{"compound": "a-HfO₂ with an OH site density of 6.7 sites/nm²", "system": "reaction O-[C6H15Si]* + HfCp(NMe2)3 → O-Hf(C5H5)(NMe2)2* + [C6H15Si]NMe2 (HfCp(NMe2)3 = (cyclopentadienyl)tris(dimethylamido)hafnium) at a full inhibitor layer of butyl(dimethylamino)dimethylsilane (bound by SiMe2(nBu)(NMe2) + H* → SiC6H15* + C2H7N; 2.5 per nm²), less one molecule per cell,, lateral cell area 1.19 nm², under 10 Pa of gas", "method": "transition-state theory on HSE06-D3(BJ)//r2SCAN+rVV10", "remark": "not checked against measurements; from a constrained structure, not a true saddle; one patch of a glass that a learned potential made; with estimated vibrations", "log10 of the surface reaction rate constant relative to the adsorbed state, k in s⁻¹, T = 250 °C": -27.1}
{"compound": "interstitial molecular O₂ in amorphous In-Ga-Zn-O with In:Ga:Zn of 3:1:2", "system": "adjacent to a void, where the 0 charge state is a spin-triplet O₂ molecule with one O coordinated to In at 2.59 Å and the other to no cation, EF at the conduction band edge, with respect to gaseous O₂", "method": "HISS", "remark": "a learned potential made the glass; not checked against measurements, and a related check on crystals missed; without dispersion; one site in one model", "E^f (q = 0) [eV]": 1.11, "E^f (q = -1) [eV]": 0.20, "E^f (q = -2) [eV]": -0.24}
{"compound": "AlCp adsorbed on Al-terminated θ-CuAl2(001)", "method": "rev-vdW-DF2", "adsorption zero-point energy difference, adsorbed minus free state [eV]": 0.03, "q_Bader(ads) [e]": 0.01, "ΔWF on adsorption, 1.46 nm² per adsorbate [eV]": -0.34, "highest harmonic vibrational frequency of the adsorbate [cm⁻¹]": 3154}
{"compound": "the gas-phase ion-pair formation e⁻ + Os(OH)2 → Os(OH)⁺ + OH⁻ + e⁻", "method": "r2SCAN-D4//ωB97X-D3(BJ)", "remark": "not checked against measurements; a ground state's spin is unsure", "0 K thermochemical threshold energy [eV]": 11.12}